First-principles data

We ran perturbation theory (r²SCAN) on Ca6CBi2 [#225] (temperature: 900, bands: hse06, carriers: electrons, doping: 19) and found that its electronic permittivity, as AMSET was given it is 13.4.